Computed values

Compound & Symmetry & System & Theory & Result \\
\hline
NiCo$_2$ & P$\bar{3}$m1 & (0001) surface, 6.0 Å film & GGA-PBEsol & mean density of states in a window of roughly ±0.2 eV centred on E$_F$ 1.373 states/eV per atom; spin polarization near E$_F$ -78.28 %; max. atomic spin moment m$_s$ 1.675 μ_B \\
Al$_4$CuRu & R$\bar{3}$m & (11$\bar{2}$0) surface, 4.1 Å film & GGA-PBEsol & mean density of states in a window of roughly ±0.2 eV centred on E$_F$ 0.741 states/eV per atom \\
gallium antimonide & P4/mmm & (110) surface, 8.7 Å film & GGA-PBE & mean density of states in a window of roughly ±0.2 eV centred on E$_F$ 0.422 states/eV per atom \\
W$_3$Ge$_2$Si$_4$ & Fmm2 & (010) surface, 13.8 Å film & GGA-PBEsol & mean density of states in a window of roughly ±0.2 eV centred on E$_F$ 0.526 states/eV per atom \\